We ran r²SCAN on vacancy-mediated B diffusion on the In sublattice in indium oxide (bixbyite, charge state -3) (remark: this method missed its lab check) and found that its 3D migration barrier is 2.27 eV. We ran r2SCAN+rVV10 on a (010) slab of monoclinic Cs$_3$SbS$_4$·H$_2$O (P2$_1$/c, No. 14) (half a plane of S termination above Cs, Cs, H, Cs, HO, 3 S, Sb, Sb, 3 S, HO, Cs, H, Cs, Cs and 2 S) and found that its S surface-atom displacement along the outward normal, referenced to the slab center is -0.08 angstrom.